ZrCuRbSe2S (space group Cmcm, #63) was studied in r²SCAN, where its Vzz(Se) equals 6.10 ×10²¹ V/m², its asymmetry parameter η of the Se EFG tensor equals 0.34, its Vzz(S) equals 2.69 ×10²¹ V/m², its asymmetry parameter η of the S EFG tensor equals 0.64, its S quadrupolar coupling magnitude equals 4.51 MHz and its frequency of the uppermost S NQR line equals 2.41 MHz.
Within r2SCAN+rVV10, C12H16Cl2O2 (space group P21/c, #14) is found to have a Vzz(O) of 17.1 ×10²¹ V/m², an asymmetry parameter η of the O EFG tensor of 0.80, an O quadrupolar coupling magnitude of 10.6 MHz, a frequency of the uppermost O NQR line of 2.90 MHz, a Vzz(Cl) of 33.0 ×10²¹ V/m² and an asymmetry parameter η of the Cl EFG tensor of 0.03.
Within r²SCAN, intermetallic Y2Ru2Zn15 (space group R-3m, #166) is found to have a Vzz(Y) of -1.81 ×10²¹ V/m², an asymmetry parameter η of the Y EFG tensor of 0.00, a Vzz(Ru) of 3.87 ×10²¹ V/m², an asymmetry parameter η of the Ru EFG tensor of 0.00, a Ru quadrupolar coupling magnitude of 43.0 MHz and a frequency of the uppermost Ru NQR line of 12.9 MHz.
Y3CSe (space group C2/c, #15) was studied in r²SCAN, where its Vzz(Se) equals 1.49 ×10²¹ V/m² and its asymmetry parameter η of the Se EFG tensor equals 0.32.
Within r²SCAN, V4Rh2Pt3 (space group C2/m) is found to have a Vzz(Rh) of -2.98 ×10²¹ V/m² and an asymmetry parameter η of the Rh EFG tensor of 0.56.
Within r2SCAN+rVV10, CsBCl3 (space group Pnnm, #58) is found to have a Vzz(Cs) of 2.27 ×10²¹ V/m², an asymmetry parameter η of the Cs EFG tensor of 0.55, a Cs quadrupolar coupling magnitude of 0.188 MHz, a frequency of the uppermost Cs NQR line of 0.039 MHz, a Vzz(B) of -2.49 ×10²¹ V/m² and an asymmetry parameter η of the B EFG tensor of 0.01.
Within r²SCAN, the lithium magnesium aluminum hydride LiMgAlH6 (space group P321, #150) is found to have a Vzz(Li) of -0.025 ×10²¹ V/m², an asymmetry parameter η of the Li EFG tensor of 0.10, a Li quadrupolar coupling magnitude of 0.024 MHz, a frequency of the uppermost Li NQR line of 0.012 MHz, a Vzz(Mg) of 0.35 ×10²¹ V/m² and an asymmetry parameter η of the Mg EFG tensor of 0.04.
Within r²SCAN, the yttrium platinum oxide YPt3O6 (space group Cmmm, #65) is found to have a Vzz(Y) of -6.98 ×10²¹ V/m² and an asymmetry parameter η of the Y EFG tensor of 0.60.
Within r²SCAN, the calcium yttrium copper sulfide CaYCuS3 (space group Pnma, #62) is found to have a Vzz(Ca) of 1.03 ×10²¹ V/m², an asymmetry parameter η of the Ca EFG tensor of 0.82, a Ca quadrupolar coupling magnitude of 1.01 MHz, a frequency of the uppermost Ca NQR line of 0.202 MHz, a Vzz(Y) of 3.65 ×10²¹ V/m² and an asymmetry parameter η of the Y EFG tensor of 0.47.
Within r2SCAN+rVV10, the potassium lutetium sulfide KLu5S8 (space group C2/m, #12) is found to have a Vzz(K) of -1.55 ×10²¹ V/m², an asymmetry parameter η of the K EFG tensor of 0.49, a K quadrupolar coupling magnitude of 2.27 MHz and a frequency of the uppermost K NQR line of 1.18 MHz.
Within r2SCAN+rVV10, ordered Mg0.5Zn0.5Te (space group Pmn21, #31) is found to have a Vzz(Mg) of -0.088 ×10²¹ V/m², an asymmetry parameter η of the Mg EFG tensor of 0.37, a Mg quadrupolar coupling magnitude of 0.424 MHz, a frequency of the uppermost Mg NQR line of 0.124 MHz, a Vzz(Zn) of -0.48 ×10²¹ V/m² and an asymmetry parameter η of the Zn EFG tensor of 0.46.
Within r²SCAN, Ti2Co4Ga3 (space group P-3m1) is found to have a Vzz(Ti) of 1.56 ×10²¹ V/m², an asymmetry parameter η of the Ti EFG tensor of 0.00, a Ti quadrupolar coupling magnitude of 9.30 MHz and a frequency of the uppermost Ti NQR line of 1.99 MHz.